DFT results

compound  space group  case  method  remark  result  experiment
germanium substituting for tin in a free-standing black-phosphorus-like puckered SnS monolayer  -  -  dielectric-dependent range-separated hybrid r2SCAN  the defect holds the carrier little better than the perfect sheet does; an unsure charge correction; such values missed their lab check  (0/2+) charge transition level above the VBM 0.41 eV; (0/2+) charge transition level below the CBM 2.67 eV; defect level ε(+2/0) with respect to the vacuum level -5.26 eV  -
gallium nitride GaN  -  Na on the Ga site (Na_{Ga}), net spin 1 μB at charge -1 and 0 μB at charge -2  DD-r2SCAN  -  (2-/-) charge transition level above the VBM 1.54 eV; (2-/-) charge transition level below the CBM 2.15 eV  -
YAG (Y₃Al₅O₁₂)  -  Zn on the Y site (Zn_{Y})  r2SCAN with HSE06 band edges + a polaron self-interaction correction  the host's gap may be too narrow; this method missed its lab check  (-/0) charge transition level above the VBM 1.70 eV; (-/0) charge transition level below the CBM 4.55 eV  -
beta-Si₃N₄  -  Rh on the Si site (Rh_{Si}), in its lowest form at each charge  DD-r2SCAN  not checked against measurements  (-/0) charge transition level above the VBM 2.58 eV; pressure coefficient of the (0/-1) charge transition level with respect to the valence band edge 18 meV/GPa; pressure coefficient of EC − ε(0/-1) -4 meV/GPa  -
Ge on Sn's site beside a vacancy of S in free-standing monolayer 1T-SnS2  -  -  r2SCAN+rVV10+SOC  such values missed their lab check  (-/0) charge transition level above the VBM 2.19 eV; (-/0) charge transition level below the CBM -0.23 eV; defect level ε(0/-1) with respect to the vacuum level -4.92 eV; (2-/-) charge transition level above the VBM 2.60 eV; (2-/-) charge transition level below the CBM -0.65 eV; defect level ε(-1/-2) with respect to the vacuum level -4.51 eV  -
3C-SiC  F-43m  Pt on Si's site  DFT-HSE06  spin-orbit coupling matters here, and is left out; less sure for a partly filled d or f shell  (+/2+) charge transition level above the VBM 0.72 eV; (+/2+) charge transition level below the CBM 1.51 eV; (0/+) charge transition level above the VBM 1.22 eV; (0/+) charge transition level below the CBM 1.01 eV; (-/0) charge transition level above the VBM 1.72 eV; (-/0) charge transition level below the CBM 0.50 eV  -
rhombohedral YOF  R-3m  C on F's site  DD-RSH-CAM  the host's gap may be too wide  (3-/2-) charge transition level above the VBM 6.28 eV; (3-/2-) charge transition level below the CBM 2.25 eV  -
c-BN  -  Fe on the B site (Fe_{B})  r2SCAN with HSE06 band edges  less sure for a partly filled d or f shell; the host's gap may be too narrow; this method missed its lab check  (0/+) charge transition level above the VBM 2.25 eV; (0/+) charge transition level below the CBM 3.54 eV; (-/0) charge transition level above the VBM 3.57 eV; (-/0) charge transition level below the CBM 2.22 eV  -
rutile MgF₂  -  Si at an interstitial site (Siᵢ)  DD-RSH-CAM  a lower state may be missing; the host's gap may be too wide; this method missed its lab check  (2+/4+) charge transition level above the VBM 8.10 eV; (2+/4+) charge transition level below the CBM 6.10 eV; (-/0) charge transition level above the VBM 11.25 eV; (-/0) charge transition level below the CBM 2.96 eV; (3-/-) charge transition level above the VBM 12.72 eV; (3-/-) charge transition level below the CBM 1.48 eV  -
zinc-blende ZnS  F-43m  vacancy of S next to a vacancy of S, in its lowest form at each charge  DFT-r2SCAN  not checked against measurements  (0/2+) charge transition level above the VBM 1.20 eV; pressure coefficient of the (+2/0) charge transition level with respect to the valence band edge -111 meV/GPa; pressure coefficient of EC − ε(+2/0) 170 meV/GPa  -
Ge  -  substitutional Ag (Ag_{Ge})  G₀W₀@r2SCAN + r2SCAN relaxation energies  an unsure finite-size correction; spin-orbit coupling matters here, and is left out; less sure for a partly filled d or f shell; a charge may not be stable; not converged with the cell's size; not checked against measurements  (2-/-) charge transition level above the VBM 0.72 eV  Ge (Fd-3m): defect level below the conduction band 0.27 eV (for Ag, acceptor, -/2-, substitutional, DLTS)
alpha-Al₂O₃  -  Cd on the Al site (Cd_{Al}), net spin 2 μB at charge +1 and 1 μB at charge 0  DD-r2SCAN  -  (0/+) charge transition level above the VBM 1.61 eV; (0/+) charge transition level below the CBM 8.54 eV  -
monoclinic HfO₂  P2₁/c  O vacancy (V_{O}), on the O site with 4 Hf neighbours at a mean 2.20 Å, net spin 0 μB at charge 0 and 1 μB at charge -1  DFT-HSE06  -  (-/0) charge transition level above the VBM 5.34 eV; (-/0) charge transition level below the CBM 0.38 eV  -
tungsten oxide WO₃  P2₁/c  K at an interstitial site (Kᵢ)  DFT-HSE06  a lower state may be missing; a less sure level; the host's gap is unsure; this method missed its lab check  (0/+) charge transition level above the VBM 2.97 eV; (0/+) charge transition level below the CBM 0.15 eV  -
a-In₂O₃:O_i  -  at a site where it rests at charge 0 as a peroxide ion, with O bonded to In at 2.21 Å, In at 2.45 Å, In at 2.57 Å, and O bonded to In at 2.18 Å, In at 2.23 Å  DFT-r2SCAN  a learned potential made the glass; not checked against measurements, and a related check on crystals missed; one site in one model  (2-/0) charge transition level above the VBM 0.68 eV  -
monoclinic ZrO2  P21/c  Au on Zr's site  DD-RSH-CAM  spin-orbit coupling matters here, and is left out; less sure for a partly filled d or f shell  (-/+) charge transition level above the VBM 1.80 eV; (-/+) charge transition level below the CBM 4.48 eV; (2-/-) charge transition level above the VBM 3.73 eV; (2-/-) charge transition level below the CBM 2.56 eV; (3-/2-) charge transition level above the VBM 4.04 eV; (3-/2-) charge transition level below the CBM 2.25 eV  -
S-substitutional Pb in freestanding ML 2H-MoS₂  -  -  rev-vdW-DF2  such values missed their lab check  (+/2+) charge transition level above the VBM -0.61 eV; (+/2+) charge transition level below the CBM 2.33 eV; defect level ε(+2/+1) with respect to the vacuum level -6.77 eV; (0/+) charge transition level above the VBM 0.31 eV; (0/+) charge transition level below the CBM 1.41 eV; defect level ε(+1/0) with respect to the vacuum level -5.85 eV  -
O interstitial in low-density amorphous InGaZnO₄ (5.53 g/cm³)  -  at a site where it rests at charge 0 as a peroxide ion, with O bonded to Zn at 1.96 Å, In at 2.13 Å, and O bonded to In at 2.18 Å, In at 2.24 Å, In at 2.33 Å  DFT-HSE06  a learned potential made the glass; not checked against measurements, and a related check on crystals missed; one site in one model; includes a lasting rearrangement of the glass  (2-/0) charge transition level above the VBM 1.86 eV  -
HfZrO4  Pc  vacancy of O next to interstitial H, an ordered alloy, in its lowest form at each charge  DFT-HSE06  its two charges lie on unlike sites or axes; not checked against measurements  (2-/-) charge transition level above the VBM 5.20 eV; pressure coefficient of the (-1/-2) charge transition level with respect to the valence band edge 10 meV/GPa; pressure coefficient of EC − ε(-1/-2) 1 meV/GPa  -
an adatom of H on free-standing monolayer WS2 (2H) under 2% biaxial tension  -  -  r2SCAN+rVV10+SOC  such values missed their lab check  (-/0) charge transition level above the VBM 1.66 eV; (-/0) charge transition level below the CBM -0.23 eV; defect level ε(0/-1) with respect to the vacuum level -4.13 eV  -
CO on P's site in free-standing monolayer phosphorene  -  -  rev-vdW-DF2  depends on the cell's size; such values missed their lab check  (0/+) charge transition level above the VBM -0.25 eV; (0/+) charge transition level below the CBM 1.03 eV; defect level ε(+1/0) with respect to the vacuum level -5.41 eV  -
C_S in free-standing monolayer Janus 2H-WSSe  -  -  r2SCAN+rVV10+SOC  such values missed their lab check  (-/0) charge transition level above the VBM 1.00 eV; (-/0) charge transition level below the CBM 0.58 eV; defect level ε(0/-1) with respect to the vacuum level -4.42 eV; (2-/-) charge transition level above the VBM 2.14 eV; (2-/-) charge transition level below the CBM -0.56 eV; defect level ε(-1/-2) with respect to the vacuum level -3.28 eV  -
Br-for-Se substitution in a freestanding monolayer of GaSe  -  -  r2SCAN+rVV10  such values missed their lab check  (0/+) charge transition level above the VBM 1.66 eV; (0/+) charge transition level below the CBM 0.93 eV; defect level ε(+1/0) with respect to the vacuum level -4.43 eV; (-/0) charge transition level above the VBM 1.92 eV; (-/0) charge transition level below the CBM 0.67 eV; defect level ε(0/-1) with respect to the vacuum level -4.16 eV  -
Ta substituting for Hf in free-standing monolayer 1T-HfS₂  -  -  DFT-HSE06  depends on the cell's size; such values missed their lab check  (2-/-) charge transition level above the VBM 2.56 eV; (2-/-) charge transition level below the CBM -0.38 eV; defect level ε(-1/-2) with respect to the vacuum level -4.50 eV  -
anatase TiO2  I41/amd  Cu on Ti's site  DFT-HSE06  less sure for a partly filled d or f shell; the host's gap is unsure; this method missed its lab check  (2+/3+) charge transition level above the VBM 0.57 eV; (2+/3+) charge transition level below the CBM 3.11 eV; (2-/-) charge transition level above the VBM 1.58 eV; (2-/-) charge transition level below the CBM 2.10 eV  -
zinc-blende SiGe  F-43m  Hg on the Si site (Hg_{Si}), an ordered alloy, in its lowest form at each charge  DD-r2SCAN  not checked against measurements  (2-/-) charge transition level above the VBM 0.63 eV; pressure coefficient of the (-1/-2) charge transition level with respect to the valence band edge 3 meV/GPa; pressure coefficient of EC − ε(-1/-2) -19 meV/GPa  -
a vacancy of O beside a vacancy of O in the same plane in free-standing monolayer SnO  -  -  r2SCAN+rVV10+SOC  such values missed their lab check  (0/+) charge transition level above the VBM 1.18 eV; (0/+) charge transition level below the CBM 2.23 eV; defect level ε(+1/0) with respect to the vacuum level -4.68 eV; (-/0) charge transition level above the VBM 2.53 eV; (-/0) charge transition level below the CBM 0.87 eV; defect level ε(0/-1) with respect to the vacuum level -3.33 eV  -
alpha-quartz SiO2  P3221  Mg on Si's site next to interstitial H, net spin 1 μB at charge -2 and 0 μB at charge -3  DFT-HSE06  one charge is never the lowest (negative U); the pair isn't bound at some charges; an unsure charge correction  (3-/2-) charge transition level above the VBM 6.17 eV; (3-/2-) charge transition level below the CBM 1.65 eV  -
C-type Dy₂O₃  -  Si on the O site (Si_{O})  r2SCAN with HSE06 band edges  an unsure finite-size correction; a charge may not be stable; the host's gap may be too narrow; 4f levels left out  (5+/6+) charge transition level above the VBM 2.05 eV; (5+/6+) charge transition level below the CBM 3.40 eV  -
β-Ga₂O₃  -  Si on the Ga site (Si_{Ga}), on the 4i site with 4 O neighbours at a mean 1.85 Å  HSE06 + a hydrogenic model with r2SCAN's band mass  the host's gap may be too narrow; this method missed its lab check  (0/+) charge transition level above the VBM 4.19 eV; (0/+) charge transition level below the CBM 0.03 eV  Ga2O3 (β, C2/m): defect level below the conduction band 28 meV (for Si, shallow donor, neutral state of negative-U donor; Si assignment proposed, EPR temperature dependence), defect level below the conduction band 30 meV (for Si, donor, Ga site, temperature-dependent Hall effect)
complex of Nb_Mo and a nearby H adatom in unsupported monolayer 2H-MoSe₂  -  -  DFT-HSE06  the same atoms are lower as another defect; a charge is only barely stable; such values missed their lab check  (-/0) charge transition level above the VBM 1.89 eV; (-/0) charge transition level below the CBM 0.09 eV; defect level ε(0/-1) with respect to the vacuum level -3.83 eV  -
Si  -  Ti at an interstitial site (Tiᵢ), net spin 2 μB at charge +2 and 3 μB at charge +1  HISS  this level is far from its measurements; this method missed its lab check  (+/2+) charge transition level above the VBM 0.33 eV; (+/2+) charge transition level below the CBM 1.09 eV  Si (Fd-3m): defect level above the valence band 0.29 eV (for Ti, double donor, interstitial Ti, trap H180, apparent activation energy, DLTS), defect level above the valence band 0.26 eV (for Ti, double donor (+/++), tetrahedral interstitial Ti)